Calculated properties

Crystal	Symmetry	System	Method	Result
Na2NbO4Tl	I-42m, no. 121	(001)-plane biaxial strain: -3%	PBEsol	energy relative to the unstrained cell 4.584 meV/atom; mean in-plane stress, positive in tension -1.250 GPa
HfO6Sn2	P-31m, no. 162	+1.2% [0001] uniaxial strain	r2SCAN	energy relative to the unstrained cell 0.889 meV/atom; uniaxial stress, positive in tension 1.979 GPa
cinnabar (mercury sulfide)	P3_221, no. 154	(11-20)-plane biaxial strain: +1.6%	rVV10	energy relative to the unstrained cell 1.958 meV/atom; mean in-plane stress, positive in tension 0.760 GPa
CSi2Sn	Fmm2, no. 42	(010)-plane biaxial strain: -3%	HSE06	energy relative to the unstrained cell 27.16 meV/atom; mean in-plane stress, positive in tension -7.917 GPa